DFT results

[r²SCAN] B1 U1 (R-3m): calculated band gap = 0.00 eV
[r²SCAN] B2 Be2 Sc1 W1 (P-3m1): E_f = -0.42 eV per atom
[r²SCAN] Al2 Ir1 Tc1 (Fm-3m): bulk elastic modulus = 230 GPa
[r²SCAN] Br2 Cl6 Ru1 (P-1): V/N = 30.1 A^3/atom
[r2SCAN+U] Mn2AsO6 (P1): mass density = 4.91 g/cm³
[r2SCAN+rVV10] La2BNI2 (Cm): E_f = -1.39 eV per atom
[r²SCAN] HfTaVB6 (P63/mmc): site magnetic moment (max.) = 0.78 μB, magnetic polarization J = 0.00 T, unsigned degree of spin polarisation at E_F = 0.0 %, magnetic energy difference ΔE = E_other − E_FM (lowest-energy other order) = -13 meV per magnetic atom
[r²SCAN] Ag1 Cs1 F4 (C2/m): V/N = 22.3 A^3/atom
[r2SCAN+rVV10] Cl6 Mg1 Ni1 Rb2 (P4/mmm): E_f = -1.95 eV per atom
[r2SCAN+rVV10] Au3 K1 Na2 Se3 (P21/m): total magnetic moment per atom = 0.00 μ_B/atom
[r²SCAN] half-Heusler LiMgN: mass density = 2.47 g/cm³, decomposition energy ΔE_d (compound minus competing phases) = -66 meV/atom, cohesive energy = 3.47 eV per atom; vs experiment: LiMgN (antifluorite type): density 2.41 g/cm³
[r²SCAN] Fe1 Ir1 S4 (P21/c) (remark: the magnetic order is undecided): total magnetic moment per atom = 0.07 μ_B/atom